DFT results

Calculations on monoclinic LiNi4Sb (C2/m, No. 12) with r2SCAN+rVV10 yield a N(E) within ~0.2 eV of EF of 0.750 states/eV per atom.
With PBEsol, we obtain for tetragonal W3Ta2Ti (P4/mmm, No. 123) a N(E) within ~0.2 eV of EF of 1.027 states/eV per atom, a G_Hill of 68.33 GPa, a polycrystalline Young's modulus (Hill) of 187.2 GPa, an elastic modulus C11 of 348.0 GPa, an elastic modulus C12 of 185.9 GPa and an elastic modulus C13 of 187.3 GPa.
Calculations on tetragonal BiCuOTe (P4/nmm, No. 129) (under uniaxial strain of +1.5% in the [100] direction, other dimensions fixed) with r2SCAN yield a N(E) within ~0.2 eV of EF of 0.060 states/eV per atom, an energy difference ΔE with respect to the unstrained lattice of 1.873 meV/atom and an axial stress under uniaxial loading (tensile positive) of 1.944 GPa.
With PBEsol, we obtain for rhombohedral GaAu2Sb (R3m, No. 160) a N(E) within ~0.2 eV of EF of 0.358 states/eV per atom, an average Fermi velocity of 10.20 10⁵ m/s, a polarization-averaged intraband plasma energy of 7.197 eV, an ab-plane unscreened plasma frequency of 7.331 eV, an unscreened plasma frequency along c of 6.922 eV and an orientationally averaged ρλ figure of merit of 10.43 10⁻¹⁶ Ω m².
Calculations on cubic AlHfSr2O6 (Fm-3m, No. 225) with SCAN yield a N(E) within ~0.2 eV of EF of 0.445 states/eV per atom.
With HSE06, we obtain for tetragonal AlRh4Ti5 (P4/mmm, No. 123) a N(E) within ~0.2 eV of EF of 0.790 states/eV per atom.
With mBEEF, we obtain for hexagonal GaPtSr (P-6m2, No. 187) a N(E) within ~0.2 eV of EF of 0.559 states/eV per atom and an average Fermi velocity of 5.733 10⁵ m/s.
With PBEsol, we obtain for Zr3C2 (P-3m1) (+1.5% biaxial strain in the (11-20) plane, other dimensions held) a N(E) within ~0.2 eV of EF of 0.485 states/eV per atom, an energy difference ΔE with respect to the unstrained lattice of 7.250 meV/atom and an average in-plane stress (σxx + σyy)/2 (tensile > 0) of 4.876 GPa.
With N12, we obtain for monoclinic Al4AsSbBi2 (P2/m, No. 10) (at 2 GPa) a N(E) within ~0.2 eV of EF of 0.398 states/eV per atom.
Calculations on orthorhombic CuRu7 (Cmm2, No. 35) with HISS yield a N(E) within ~0.2 eV of EF of 0.653 states/eV per atom.
With PBEsol+SOC, we obtain for tetragonal Ru2MoZr3 (P4/mmm, No. 123) a N(E) within ~0.2 eV of EF of 0.713 states/eV per atom.
With LDA, we obtain for tetragonal PbTa2 (I4/mmm, No. 139) a N(E) within ~0.2 eV of EF of 0.420 states/eV per atom and an average Fermi velocity of 5.308 10⁵ m/s.
Calculations on tetragonal Ag2HOCl (P4mm, No. 99) with rVV10 yield a N(E) within ~0.2 eV of EF of 0.092 states/eV per atom, a G_Hill of 3.80 GPa, a polycrystalline Young's modulus (Hill) of 11.08 GPa, an elastic modulus C11 of 71.39 GPa, an elastic modulus C12 of 65.95 GPa and an elastic modulus C13 of 35.58 GPa.
With LDA+U, we obtain for cubic FeSrO3 (uniaxial strain ε = +1.5% along [001]) a N(E) within ~0.2 eV of EF of 0.262 states/eV per atom, a spin polarization near EF of 12.51 %, a maximum local spin moment of 3.811 Bohr magnetons, an energy difference ΔE with respect to the unstrained lattice of 1.584 meV/atom and an axial stress under uniaxial loading (tensile positive) of 3.368 GPa. In the lab, unstrained FeSrO3 (perovskite, Pm-3m) shows an ordered moment of 2.7 μB (for Fe, 77 K, helical spin structure).
With r2SCAN+SOC, we obtain for tetragonal Al2CuMo (P4/mmm, No. 123) a N(E) within ~0.2 eV of EF of 0.330 states/eV per atom, a maximum local spin moment of 0.584 Bohr magnetons and a max. abs. orbital moment on a single atom of 0.012 Bohr magnetons.
With TM, we obtain for orthorhombic NbTi2Sb (Ama2, No. 40) a N(E) within ~0.2 eV of EF of 1.394 states/eV per atom.
Calculations on Rh (R-3m) with r2SCAN yield a N(E) within ~0.2 eV of EF of 1.490 states/eV per atom, an average Fermi velocity of 4.100 10⁵ m/s, a G_Hill of 128.2 GPa, a polycrystalline Young's modulus (Hill) of 334.1 GPa, an E − E_fcc of 31.18 meV/atom and a ν (Hill average) of 0.302. In experiments on Rh (Fm-3m), the Young's modulus is 379 GPa (293 K, low reliability). In experiments on Rh (fcc, Fm-3m), the shear modulus is 147 GPa and the Poisson's ratio is 0.26 (298 K, annealed).
Calculations on MoTiSiGe3 (C2) (-2.25% biaxial strain in the (010) plane) with HSE06 yield a N(E) within ~0.2 eV of EF of 0.173 states/eV per atom, an energy difference ΔE with respect to the unstrained lattice of 19.14 meV/atom and an average in-plane stress (σxx + σyy)/2 (tensile > 0) of -9.868 GPa.
With rMS-RPBEl, we obtain for trigonal Al3Cu2 (P-3m1, No. 164) a N(E) within ~0.2 eV of EF of 0.232 states/eV per atom.
With BLYP, we obtain for cubic Cu6BSn2 (Fm-3m, No. 225) (remark: doubtful) a N(E) within ~0.2 eV of EF of 0.335 states/eV per atom.
With LAK, we obtain for TiW2Ir (P42/mmc) a N(E) within ~0.2 eV of EF of 0.859 states/eV per atom.
With HSE06, we obtain for trigonal Al2Fe7 (P-3m1, No. 164) (at 9 GPa) a N(E) within ~0.2 eV of EF of 0.281 states/eV per atom, a spin polarization near EF of -7.41 % and a maximum local spin moment of 2.954 Bohr magnetons.
With PBEsol, we obtain for cubic AlNiMoW (F-43m, No. 216) a N(E) within ~0.2 eV of EF of 0.833 states/eV per atom, an average Fermi velocity of 3.105 10⁵ m/s, a G_Hill of 67.96 GPa, a polycrystalline Young's modulus (Hill) of 185.3 GPa, an elastic modulus C11 of 277.4 GPa and an elastic modulus C12 of 200.6 GPa.
Calculations on cubic Nb3Se (Pm-3n, No. 223) with MS-PBEl yield a N(E) within ~0.2 eV of EF of 0.606 states/eV per atom.
With HISS, we obtain for tetragonal ZnFe6Si (P4/mmm, No. 123) a N(E) within ~0.2 eV of EF of 0.272 states/eV per atom, a spin polarization near EF of -10.08 % and a maximum local spin moment of 3.186 Bohr magnetons.
Calculations on trigonal Zr2Se (P-3m1, No. 164) with r2SCAN yield a N(E) within ~0.2 eV of EF of 0.323 states/eV per atom and an average Fermi velocity of 2.992 10⁵ m/s.
Calculations on trigonal TiHfSe2Te2 (P3m1, No. 156) (-1% biaxial strain parallel to (0001)) with r2SCAN yield a N(E) within ~0.2 eV of EF of 0.277 states/eV per atom.
Calculations on orthorhombic ordered W0.8Mo0.2 (Fmmm, No. 69) (uniaxial strain ε = +1.6% along [010]) with HSE06 yield a N(E) within ~0.2 eV of EF of 0.349 states/eV per atom, an energy difference ΔE with respect to the unstrained lattice of 4.438 meV/atom and an axial stress under uniaxial loading (tensile positive) of 5.682 GPa.
Calculations on trigonal VMoN (P3m1, No. 156) with r2SCAN+SOC yield a N(E) within ~0.2 eV of EF of 0.699 states/eV per atom and an average Fermi velocity of 4.729 10⁵ m/s.
With PBEsol, we obtain for trigonal Sn3C (P-3m1, No. 164) a N(E) within ~0.2 eV of EF of 0.428 states/eV per atom.
With vdW-DF2, we obtain for Mg2La2Ag2Si3Ge (C2) a N(E) within ~0.2 eV of EF of 0.531 states/eV per atom.
Calculations on rhombohedral PbGe2Si5 (R3m, No. 160) with r2SCAN yield a N(E) within ~0.2 eV of EF of 0.090 states/eV per atom.